Simulation summary

We ran r2SCAN+rVV10 on Sn at the coincidence interface of Mo(110) with two sheets of graphene (solute on the Mo site of highest compression, interfacial coverage 1 atom / 1.12 nm², surface cells matched 16:22, rotation 6.2°, graphene strained -0.1% and -2.6%) (remark: not checked against measurements; an idealized interface, with no sites tried inside the graphene) and found that its segregation energy from substitutional solution in bulk molybdenum (negative when the solute is bound) is 0.21 eV.

When Mo on Ti's site in tetragonal SrTiO3 (I4/mcm) (net spin 0 μB at charge +2 and 1 μB at charge +1) is calculated with DD-r2SCAN + one-dimensional multiphonon theory with HSE06 coupling (remark: the carrier changes its orbital on the way; depends on the cell's size; may include a distortion of the host itself; depends on where the coupling is taken; such values missed their lab check badly, and real capture can be far faster), the direct MPE hole capture cross section at room temperature (initial charge +1) is 4.9e-23 cm².